We ran DD-RSH-CAM on Au on In's site in InAl3P4 (space group P-43m) (an ordered alloy) and found that its most positive thermodynamically stable charge state is 1 e and its minimum stable charge q_min is -2 e.

When a substitutional Pt impurity at the Mo site (Pt_Mo) in 2H-MoSe2 (space group P6_3/mmc, hexagonal) is calculated with r2SCAN+rVV10 with HSE06 band edges, the most positive thermodynamically stable charge state is 1 e.